Simulation summary

Ir4CuGa3 (I4/mmm, No. 139) / DFT (PBEsol) / bulk modulus: 253 GPa
NbMo3Se6Te2 (P3m1, No. 156), neutral Mo-on-Se antisite (MoSe) (site 4 of 6), calculated in a cell of 36 atoms / rVV10 (remark: doubtful: the cells may differ in a second way, such as a distortion that only some of them made, so their differences needn't come from the stated change) / density of states within about 0.4 eV of the Fermi level: 0.218 states/eV per atom
SrIn2SnO6 (R3, No. 146), Sr-site Rb (RbSr), site fraction 1/4 / DFT (r2SCAN) / lattice constant a: 5.623 Å / lattice constant c: 15.00 Å / mean distance from the doped site to its 6 nearest neighbours: 2.742 Å / change in volume per atom: 0.818 %
Nb3MoN4 (P-6m2, No. 187) / DFT (LDA) / density of states within about 0.4 eV of the Fermi level: 0.315 states/eV per atom
In5AlAs3Sb3 (Amm2, No. 38), (110) face, 8.2-Å-thick slab / hybrid DFT (HSE06) (remark: doubtful: it includes the strain energy of another functional's geometry) / surface energy: 0.31 J/m2
MnPt2Cu5 (Pbam, No. 55), neutral Mn vacancy (VMn), calculated in a cell of 32 atoms / HISS / density of states within about 0.4 eV of the Fermi level: 0.182 states/eV per atom / spin polarisation near the Fermi level: -0.80 % / net spin moment of the cell: 4.887 μB / largest spin moment on one atom: 4.439 μB
TaNb2MoS8 (P-6m2, No. 187), Ta-site Sb (SbTa), site fraction 1/4 / r2SCAN+D3(BJ) (remark: doubtful: the run may have ended in a false, metastable or unconverged electronic or spin state) / density of states within about 0.4 eV of the Fermi level: 0.469 states/eV per atom / spin polarisation near the Fermi level: -2.27 % / net spin moment of the cell: 0.578 μB / largest spin moment on one atom: 0.102 μB
CaYSeS (R3m, No. 160) / hybrid DFT (HSE06) (remark: doubtful: it includes the strain energy of another functional's geometry) / formation energy: -2.15 eV/atom
Cs5AgBr4 (I4/mmm, No. 139), (110) face, 14.5-Å-thick slab / TM (remark: doubtful: it includes the strain energy of another functional's geometry) / surface energy: 0.11 J/m2
Ag2InGaTe4 (I-42m), (100) surface, 9.4 Å film / hybrid DFT (HSE06) / surface energy: 0.45 J/m2
Pb4SnS5 (I4/m, No. 87) / DFT (PBEsol) / lowest optical phonon at the zone centre (negative if imaginary): -57.59 cm⁻¹
Mg4In4Sn (I4/mmm, No. 139), (001) face, 8.8-Å-thick slab / HSEsol (remark: doubtful: it includes the strain energy of another functional's geometry) / surface energy: 0.69 J/m2
Ba3In2Bi4 (C2/m, No. 12), (010) face, 9.8-Å-thick slab / DFT (r2SCAN) / mean distance to the nearest neighbour: 3.149 Å / distance between the film's outermost nuclei: 7.659 Å / shortest distance between two atoms: 2.931 Å
ThZr2O6 (C2/m, No. 12) / DFT (r2SCAN) (remark: doubtful) / hole mass (harmonic mean over directions): 1.286 m_e
InGaAl2N4 (Pm, No. 6), neutral Al vacancy (VAl) (site 3 of 4), calculated in a cell of 32 atoms / EV93 (remark: doubtful: the cell, or its vacuum, may be too small for this result) / net spin moment of the cell: 0.998 μB / largest spin moment on one atom: 0.441 μB
Cd2Zn3Te5 (Cm, No. 8) / r2SCAN+D3(BJ) / computed widest gap near the Fermi level: 1.506 eV / computed gap between filled and empty levels: 1.506 eV [experiment: Cd0.4Zn0.6Te (alloy, zincblende, F-43m): optical gap = 1.7 eV (film, direct, thermally evaporated, annealed at 400 C in Ar, UV-VIS-NIR spectroscopy)]
La2CoPdC (P4/mmm, No. 123), Pd-site Ag (AgPd), site fraction 1/6 / AM05 (remark: doubtful: it includes the strain energy of another functional's geometry) / substitution energy: 0.80 eV
PtPd4Se8 (R-3m) / hybrid DFT (HSE06) / formation energy: -0.29 eV/atom
Ta3AlC2 (P63/mmc), Bi substituting for Al, 1 in 8 / DFT (r2SCAN) / substitution energy: 2.74 eV
InGaAl2Sb4 (Amm2, No. 38) / DFT (PBEsol) / computed widest gap near the Fermi level: 0.426 eV / computed gap between filled and empty levels: 0.426 eV
HfZrCu3 (Cmcm, No. 63), (010) face, 12.6-Å-thick slab / optB88-vdW / work function: 3.61 eV
L12 TaRh3 / N12-SX / computed band gap: 0.00 eV
Hf2Sn2PtSe10 (Cm), sheet, 1 layer / r2SCAN+rVV10 / electron affinity: 4.89 eV
PtAu3 (Pmm2) / DFT (PBEsol) / density of states within about 0.4 eV of the Fermi level: 0.452 states/eV per atom